Compound & Case & Functional & Remark & Result \\
\hline
m-hafnium dioxide & Cr$_\text{Hf}$, net spin 2 μB at charge 0 and 3 μB at charge -1 & HISS & - & configuration-coordinate difference ΔQ between the q = 0 and q = -1 equilibrium geometries 2.13 amu^½ Å; largest atom displacement on changing charge state, 0/-1 0.13 Å \\
α-quartz silicon(IV) oxide & K$_\text{i}$, net spin 0 μB at charge +1 and 1 μB at charge 0 & DFT-HSE06 & one charge is never the lowest (negative U) & configuration-coordinate difference ΔQ between the q = +1 and q = 0 equilibrium geometries 8.97 amu^½ Å; largest atom displacement on changing charge state, +1/0 0.87 Å \\